According to r2SCAN meta-GGA, the Cl<sub>i</sub> defect in AlC<sub>2</sub>Ta<sub>3</sub> MAX phase has a binding energy of a single interstitial Cl atom of -2.36 eV, a relaxation volume of one Cl interstitial of 14.8 Å³ and a net cell magnetic moment change ΔM for one added Cl atom of 0.00 μ_B.

At the r2SCAN meta-GGA level, the Cl<sub>i</sub> defect in Ga<sub>3</sub>Sc<sub>2</sub>Zn<sub>3</sub> (space group Pmmm) (remark: with one Zn atom pushed out of its site, with the framework broken) shows a binding energy of a single interstitial Cl atom of 0.86 eV.

According to r2SCAN meta-GGA, the Cl<sub>i</sub> defect in C<sub>3</sub>GaNSi<sub>3</sub> (space group Pm) (remark: may include the filling of a band, with the framework broken) has a binding energy of a single interstitial Cl atom of -8.62 eV.

At the r2SCAN meta-GGA level, the Cl<sub>i</sub> defect in PdPt<sub>6</sub>Sc (space group P4/mmm) shows a binding energy of a single interstitial Cl atom of -4.69 eV, a relaxation volume of one Cl interstitial of 23.8 Å³ and a net cell magnetic moment change ΔM for one added Cl atom of 0.00 μ_B.

According to r2SCAN meta-GGA, interstitial Cl in MnCo10B3 (space group Fm-3m) has a binding energy of a single interstitial Cl atom of -1.97 eV, a relaxation volume of one Cl interstitial of 10.6 Å³ and a net cell magnetic moment change ΔM for one added Cl atom of -0.80 μ_B.

At the r2SCAN+rVV10 level, the Cl<sub>i</sub> defect in ordered ZnTe<sub>0.25</sub>Se<sub>0.75</sub> (space group R3m) (remark: with the framework broken) shows a binding energy of a single interstitial Cl atom of -1.24 eV.

According to r2SCAN meta-GGA, the Cl<sub>i</sub> defect in Mo<sub>3</sub>Si<sub>4</sub> (space group I4/mmm) (remark: with the framework broken) has a binding energy of a single interstitial Cl atom of -6.40 eV.

At the r2SCAN meta-GGA level, interstitial Cl in YGe64 (space group P-43m) (remark: with the framework broken) shows a binding energy of a single interstitial Cl atom of 0.01 eV.

At the r2SCAN meta-GGA level, interstitial Cl in Fe15Ir (space group Pm-3m) shows a binding energy of a single interstitial Cl atom of -3.87 eV, a relaxation volume of one Cl interstitial of 24.1 Å³ and a net cell magnetic moment change ΔM for one added Cl atom of 1.21 μ_B.

At the r2SCAN meta-GGA level, the Cl<sub>i</sub> defect in C<sub>4</sub>NbZr<sub>3</sub> (space group R-3m) (remark: with one C atom pushed out of its site, with the framework broken) shows a binding energy of a single interstitial Cl atom of -3.30 eV.

At the r2SCAN+rVV10 level, the Cl<sub>i</sub> defect in AsBaBiZn (space group I4/mmm) shows a binding energy of a single interstitial Cl atom of 0.79 eV, a relaxation volume of one Cl interstitial of 54.7 Å³ and a net cell magnetic moment change ΔM for one added Cl atom of 0.00 μ_B.

According to r2SCAN meta-GGA, interstitial Cl in Ni4B3 (space group C2/c) (remark: with the framework broken) has a binding energy of a single interstitial Cl atom of -5.13 eV.

According to r2SCAN meta-GGA, interstitial Cl in L12 Cu3Al (space group Pm-3m) has a binding energy of a single interstitial Cl atom of -4.07 eV, a relaxation volume of one Cl interstitial of 30.1 Å³ and a net cell magnetic moment change ΔM for one added Cl atom of 0.00 μ_B.

According to r2SCAN meta-GGA, the Cl<sub>i</sub> defect in HfN<sub>4</sub>Ti<sub>4</sub> (space group I4/m) has a binding energy of a single interstitial Cl atom of -0.70 eV, a relaxation volume of one Cl interstitial of 10.8 Å³ and a net cell magnetic moment change ΔM for one added Cl atom of 0.00 μ_B.

According to r2SCAN meta-GGA, interstitial Cl in Sc5HfN4 (space group C2/m) has a binding energy of a single interstitial Cl atom of 2.20 eV, a relaxation volume of one Cl interstitial of 10.7 Å³ and a net cell magnetic moment change ΔM for one added Cl atom of 0.00 μ_B.

At the r2SCAN meta-GGA level, the Cl<sub>i</sub> defect in Cd<sub>3</sub>In<sub>6</sub>Mg<sub>2</sub> (space group P-1) (remark: with the framework broken) shows a binding energy of a single interstitial Cl atom of 1.52 eV.